Computed values

compound & system & functional & remark & result \\
\hline
hydroxylated anatase TiO₂(001) surface (4.7 terminal OH/nm²) & O atom (in CHO2; bonded to C, and to Ti of the surface; one of 2 alike) of the adsorbed product of the step OH* + HCOOH → O2CH* + H2O, 0.78 nm⁻² coverage & r2SCAN+rVV10 & the real surface's full reconstruction is left out; the product may have lower forms & r(O-C) 1.26 Å; O–Ti bond length to the surface 2.05 Å; height z (z = 0 at the top heavy atom of the adsorbate-free surface) 0.4 Å \\
(101)-oriented α-cristobalite SiO₂ with a single-silanol surface concentration of 4.9 × 10¹⁴ cm⁻² & O atom (in C6H16O4V; bonded to C and V; accepting an H bond from O; one of 2 alike) of the adsorbed product of the step O-VO(OiPr)2* + H2O → O-V(OH)2(OiPr)2* (earlier: VO(OiPr)3 binds at O-H and loses OiPr as iPrOH), 0.61 nm⁻² coverage & r2SCAN+rVV10 & the product may have lower forms & r(O-C) 1.45 Å; r(O-V) 1.77 Å; d(H···A) of the H-bond accepted from O 1.79 Å; height z (z = 0 at the top heavy atom of the adsorbate-free surface) 1.4 Å \\
adsorbate-free Si(111) (2×2) surface with adatoms and rest atoms & O atom (in CO; bonded to C) of reacted CO (inserted into a surface Si-Si bond), 0.65 nm⁻² coverage & r2SCAN+rVV10 & the real surface's full reconstruction is left out; other products may be lower & r(O-C) 1.19 Å; height z (z = 0 at the top heavy atom of the adsorbate-free surface) 1.6 Å \\